## ordered Hg0.5Mg0.5Se (R3m)
PBEsol results
average volume per atom: 27.5 Å³ per atom